Crystal & Symmetry & System & Theory & Result \\
\hline
AlRuNi$_{2}$C & P4/mmm & - & MACE-MPA-0 (machine-learned potential) & min. optical phonon freq. at Γ (imag. as negative) -51.94 cm-1 \\
Ba$_{5}$Cd & C2/m & - & r2SCAN meta-GGA & Debye temperature derived from elastic moduli 111.8 K \\
MgLaNi$_{2}$Ga$_{2}$ & P$\bar{3}$m1 & (0001) biaxial strain, ε = +1.6% & DFT (PBEsol) & theoretical bandgap energy 0.00 eV \\
Bi$_{3}$SbO$_{2}$S$_{4}$ & Cm & 1.5 GPa & r2SCAN meta-GGA & m$_{e}$* 0.29 m_e \\
TiMoNiGa$_{5}$ & Pmm2 & - & DFT (PBEsol) & electronic density of states near the Fermi level (within about 0.2 eV) 0.642 states/eV per atom \\
V$_{2}$NbCu$_{3}$ & P4/mmm & - & HSE06 hybrid DFT & electronic density of states near the Fermi level (within about 0.2 eV) 0.709 states/eV per atom; Voigt–Reuss–Hill shear modulus 56.67 GPa; E$_{VRH}$ 152.9 GPa; c$_{11}$ 284.6 GPa; c$_{12}$ 98.38 GPa; c$_{13}$ 129.3 GPa \\
ScHSSe & Cmc2$_{1}$ & (010) biaxial strain, ε = +3% & rev-vdW-DF2 & m$_{e}$* 0.93 m_e \\
Sr$_{2}$Pd$_{3}$CuBi$_{4}$ & P$\bar{4}$m2 & - & HSE06 hybrid DFT & cell volume per atom 25.3 Å³/atom \\